Q: What does r2SCAN give for WSnO4 (No. 52) (under biaxial strain of -1.2% in the (010) plane)?
A: The calculated VBM–CBM gap is 1.0 eV.
Measurements on unstrained WSnO4 (α, orthorhombic, Pnna) find a band gap of 1.7 eV.

Task: estimate the PBE result for MgCd2Zn2S5 (No. 12).
Answer: calculated minimum direct band gap 0.773 eV

Task: estimate the PBEsol result for theta-TaN (No. 187) (under biaxial strain of -3% in the (0001) plane).
Answer: lowest q = 0 optical phonon frequency ν_opt (minus sign if imaginary) 565.7 1/cm

Task: estimate the MACE-MPA-0 (machine-learned potential) result for ordered Hf0.5Ti0.5Se2 (No. 14) (pressurized to 6 GPa).
Answer: ΔH relative to R-3m -70.16 meV/atom

Task: estimate the PBEsol result for B20 CoSi (P213) (+2% uniaxial strain along [001]).
Answer: lowest q = 0 optical phonon frequency ν_opt (minus sign if imaginary) 195.7 1/cm

Task: estimate the PBE result for TiWMo2Si8 (No. 119) (remark: doubtful: the average over energy may be far from the value at the Fermi level itself, and can even change the other way).
Answer: density of states N(E) averaged over approximately EF ± 0.4 eV 0.315 states/eV per atom

Q: What does SevenNet-0 (machine-learned potential) give for MgB2TiO6 (No. 148) (under biaxial strain of +1.6% in the (11-20) plane)?
A: The E_strain is 3.580 meV/atom and the average in-plane stress (tensile positive) is 3.716 GPa.

Task: estimate the MACE-MPA-0 (machine-learned potential) result for CdZnSn2O6 (No. 146) (under uniaxial strain of +0.75% in the [0001] direction).
Answer: E_strain 0.289 meV/atom and stress along the uniaxial loading direction (positive for tension) 0.972 GPa

Task: estimate the WC result for Y3CF5 (No. 189) (pressurized to 2 GPa).
Answer: calculated minimum direct band gap 1.188 eV

Task: estimate the SevenNet-l3i5 (machine-learned potential) result for Sc4In3N7 (No. 12) (under uniaxial strain of -2% in the [010] direction).
Answer: cell volume per atom 12 Å³ per atom

Task: estimate the rigid-ion Morse (force field) result for GeSi2O6 (C222) (at 3 GPa).
Answer: cell volume per atom 15 Å³ per atom

Q: What does PBEsol give for HfCrNO (No. 160) (using the HfTiNO cell parameters)?
A: The average nearest-neighbor distance ⟨dNN⟩ is 2.080 Å and the ⟨d⟩ from the Cr site to its 6 NNs is 2.213 Å.

Task: estimate the PBE+D3(BJ) result for Cd4S2SeTe (Pm) (remark: doubtful: the gap is so narrow that the bands may be inverted).
Answer: conduction-band effective mass 0.07 m_e

Task: estimate the PBE result for Sr2ZrRuO6 (No. 12) (under uniaxial strain of -0.75% in the [100] direction).
Answer: magnetic moment per atom 0.2 μB/atom

Task: estimate the PBE result for Hf2TiCrN4 (No. 10) (under biaxial strain of +1.5% in the (100) plane).
Answer: magnetic moment per atom 0.1 μB/atom

Q: What does PBE give for ordered Mg0.75Zn0.25O (No. 123) (under uniaxial strain of -3.6% in the [001] direction)?
A: The average strain perpendicular to the loading direction is 1.151 %.